r2SCAN with the gap of HSE06, with independent particles run on ordered Ge₀.₅Si₀.₅S₂ [I4̄] finished: extinction coefficient k of the film at 532 nm = 0.00, optical constant n of the film at a wavelength of 532 nm = 2.42
r2SCAN with the gap of HSE06, with independent particles run on Bi2Ti4O11 [C2/m] finished: extinction coefficient k of the film at 532 nm = 0.00, optical constant n of the film at a wavelength of 532 nm = 2.47
r2SCAN with the gap of HSE06, with independent particles run on Sr₂Bi₄Ti₅O₁₈ [P1] finished: extinction coefficient k of the film at 532 nm = 0.00, optical constant n of the film at a wavelength of 532 nm = 2.35
r2SCAN with the gap of HSE06, with independent particles run on YTiSbO₆ [Pna2₁] finished: extinction coefficient k of the film at 532 nm = 0.00, optical constant n of the film at a wavelength of 532 nm = 2.12
r2SCAN with the gap of HSE06, with independent particles run on PbTi₃O₇ [P2₁/m] finished: extinction coefficient k of the film at 532 nm = 0.00, optical constant n of the film at a wavelength of 532 nm = 2.43
r2SCAN with the gap of HSE06, with independent particles run on CdSc₂S₄ thiospinel finished: extinction coefficient k of the film at 532 nm = 0.05, optical constant n of the film at a wavelength of 532 nm = 2.72